Calculated properties

## rhombohedral Ca<sub>7</sub>Ge<sub>2</sub>S<sub>6</sub> (space group R-3m, #166)
hybrid DFT (HSE06) results
calculated E<sub>g</sub>^dir: 1.57 eV
calculated E<sub>g</sub>^SOC: 1.10 eV

## rhombohedral Ac<sub>2</sub>FeGaO<sub>6</sub> (space group R32, #155)
DFT (r2SCAN) results
volume per atom: 12 Å³ per atom

## rhombohedral Fe<sub>4</sub>Co<sub>3</sub>Pt (space group R-3m, #166)
DFT (r2SCAN) results
largest atomic magnetic moment: 3.15 μ_B
μ<sub>0M</sub>: 2.21 T
magnitude of the spin polarisation of the Fermi-level density of states: 67 %
energetic preference for ferromagnetism over the lowest-lying alternative ordering: 70 meV per magnetic atom

## hexagonal Ti<sub>3</sub>CoNi<sub>2</sub>Ga<sub>3</sub> (space group P-62c, #190)
DFT (r2SCAN) results
volumetric mass density: 7.20 g/cc
atomization energy per atom: 4.62 eV atom⁻¹
density of states at the Fermi level: 0.429 per eV per atom